{"compound": "CaO2", "space_group": "Pna21", "system": "(100) surface, 10.5 Å film", "method": "PBEsol+D3(BJ)", "conduction band minimum below the vacuum level [eV]": 1.05}
{"compound": "Co2AlSi", "space_group": "P4/mmm", "system": "(110) slab, 3.8 Å thick film", "method": "SCAN+rVV10", "electronic density of states near the Fermi level (within about 0.2 eV) [states/eV per atom]": 0.305, "near-EF spin polarization [%]": 7.20, "maximum atom-resolved spin moment [Bohr magnetons]": 1.093}
{"compound": "Ti3Ni2Al", "space_group": "P4/mmm", "method": "r2SCAN", "calculated electronic band gap [eV]": 0.00}
{"compound": "Zr2Ta2MoC5", "space_group": "C2/m", "system": "neutral antisite molybdenum on the tantalum sublattice (Mo(Ta)), 30-atom simulation cell", "method": "optB88-vdW", "electronic density of states near the Fermi level (within about 0.4 eV) [states/eV per atom]": 0.293}
{"compound": "MnPd5S", "space_group": "P4/mmm", "method": "r2SCAN", "lattice parameter a [Å]": 3.936, "c-axis lattice parameter [Å]": 6.857}
{"compound": "FeCo3Ge", "space_group": "Cmcm", "method": "SevenNet-l3i5 (machine-learned potential)", "remark": "without LO-TO splitting", "maximum zone-center phonon frequency (no LO-TO splitting) [cm-1]": 301}
{"compound": "HoOF (holmium oxide fluoride)", "space_group": "R-3m", "system": "(0001) slab, 6.3 Å thick film", "method": "PBEsol", "E_vac − E_VBM [eV]": 5.35}
{"compound": "pyrite-type platinum dinitride", "system": "bismuth at the platinum position (Bi(Pt)), 1/8 substitution", "method": "WC", "calculated widest band gap in the vicinity of the Fermi level [eV]": 0.657, "calculated gap between the highest occupied and lowest unoccupied levels [eV]": 0.000}
{"compound": "Mg6PtGa2", "space_group": "P-62m", "system": "(10-10) slab, 6.7 Å thick film", "method": "BEEF-vdW", "E_vac − EF [eV]": 4.19}
{"compound": "SnGe2SeTe2", "space_group": "Cm", "system": "(010) surface, 4.2 Å film", "method": "HSE03", "remark": "doubtful: the k-mesh, or the interpolation on it, may be too coarse", "calculated minimum direct band gap [eV]": 1.096}
{"compound": "L12 Ni3Ge", "system": "gold at the nickel position (Au(Ni)), Au doping level: 4.17%", "method": "PBEsol", "electronic density of states near the Fermi level (within about 0.4 eV) [states/eV per atom]": 0.598}
{"compound": "MnFeCoNi", "space_group": "I-4m2", "method": "PBEsol", "electronic density of states near the Fermi level (within about 0.4 eV) [states/eV per atom]": 1.306, "near-EF spin polarization [%]": 28.40, "maximum atom-resolved spin moment [Bohr magnetons]": 1.914}
{"compound": "Li2CaAg2P2", "space_group": "R-3m", "system": "(10-11) slab, 10.9 Å thick film", "method": "MS-B86bl", "calculated minimum direct band gap [eV]": 0.517}
{"compound": "Fe2GeSi", "space_group": "P4/mmm", "system": "(110) slab, 5.9 Å thick film", "method": "PBEsol", "E_vac − EF [eV]": 4.83}
{"compound": "CoIn2", "space_group": "Fddd", "system": "(100) slab, 5.2 Å thick film", "method": "PBEsol", "net spin moment [μ_B/atom]": 0.30}
{"compound": "Zr4Au4Al3Ga", "space_group": "P-43m", "method": "r2SCAN", "θD from elastic constants [K]": 314.4}